ScO2 (space group C2/m), -2.4% biaxial strain in the (001) plane by DFT-r2SCAN => cell volume per atom 10.3 Å³/atom
K2BrI (space group P4/mmm) by PBEsol+D3 => lowest Γ-point phonon frequency excluding acoustic modes (imaginary reported as negative) 33.83 cm^-1
Ca₆SO₂F₆ (space group P-31m, No. 162) by HSE06+D3(BJ) => calculated energy gap 6.04 eV
K₂AlF₆ (space group P-3m1, No. 164), pressure: 15 GPa by DFT-r2SCAN => unit cell dimension a 5.266 angstrom, unit-cell edge length c 4.095 angstrom, calculated density 3.700 g/cm³, average nearest-neighbor distance 1.937 angstrom, minimum first-shell distance around F 1.769 angstrom, longest F bond length in the first coordination shell 1.769 angstrom
CaBAsO₅ (space group P3₁21, No. 152), lattice parameters set to CaBPO₅ values by r2SCAN0 => calculated minimum vertical band gap 6.528 eV
MgNi2Ga (space group Fm-3m) by DFT (LDA) => density of states N(E) averaged over approximately EF ± 0.4 eV 0.571 states/eV per atom
La₃Au₃Bi₂AsH₃ (space group R3, No. 146) by DFT-PBEsol => formation energy -0.71 eV per atom
Sr₂Zn₃Ga₄Sn (space group P-4m2, No. 115) by DFT-r2SCAN => calculated density 6.004 g/cm³, average nearest-neighbor distance 2.734 angstrom, unit cell dimension a 4.376 angstrom, unit-cell edge length c 11.11 angstrom, average Sn-site bond length (4 nearest neighbors) 2.738 angstrom
V₂Mn₂FeAl (space group Cmcm, No. 63) by PET-OMat-S (machine-learned potential) (remark: without LO-TO splitting) => ω_max(Γ) 498 cm^-1
ordered Hf₀.₅Zr₀.₅Sb₀.₅P₀.₅ (space group P-6m2, No. 187) by WC => density of states N(E) averaged over approximately EF ± 0.2 eV 0.235 states/eV per atom
ordered Mg₀.₂₅Hg₀.₇₅Se₀.₅Te₀.₅ (space group Cmm2, No. 35) by WC => calculated energy gap 0.00 eV
Fe₂NiSn (space group P4/mmm, No. 123) by HISS (remark: without LO-TO splitting) => ω_max(Γ) 248 cm^-1
MnTe₃ (space group P2₁/m, No. 11) by rev-vdW-DF2 => magnetic moment per atom 0.56 μB per atom
C2I4O2Pt2 (space group C2/c), -0.8% biaxial strain in the (010) plane by r2SCAN+D3(BJ) => longest O bond length in the first coordination shell 1.137 angstrom, lattice strain Δd/d0 of the (010) planes 0.957 %
K₂CrSe₂ (space group Ibam, No. 72) by DFT-PBEsol (remark: not the ground state) => cell volume per atom 29.3 Å³/atom
Lu₂SSe₂ (space group C2/m, No. 12), atomic ordering with C2/m symmetry by DD-RSH-CAM => calculated energy gap 2.58 eV
Ba₃Ti₂O₃S₄ (space group P6₃, No. 173) by CHGNet 0.3.0 (machine-learned potential) => K0 36 GPa
MnPtCu₂ (space group P4/mmm, No. 123), pressure: 2.5 GPa by DFT (LDA) => magnetic moment per atom 1.10 μB per atom
C6H14Cl4CoN2 (space group P21/c) by r2SCAN+D3(BJ) => max. atomic spin moment ms 2.536 Bohr magnetons
C₁₂H₁₂S₄ (space group P2₁/c, No. 14), pressure: 3 GPa by r2SCAN+D3(BJ) (remark: without LO-TO splitting) => ω_max(Γ) 3137 cm^-1
NpOSe (space group P4/nmm, No. 129), uniaxially strained by +1.6% along [100] by TASK => max. atomic spin moment ms 3.371 Bohr magnetons
AgInMnTe₂ (space group I-4m2, No. 119) by DFT-r2SCAN (remark: doubtful) => conduction-band effective mass 0.36 m_0
Mg₂CuInSe₄ (space group P1, No. 1), P1 ordered phase, 54% dissimilar pairs by DFT (LDA) (remark: doubtful: it includes the strain energy of another functional's geometry) => energy relative to the Cm ordering with 46% unlike pairs 16.80 meV/atom
MgSiSe₃ (space group C2/c, No. 15) by TASK => hole effective mass mh* harmonically averaged over directions 1.075 m_0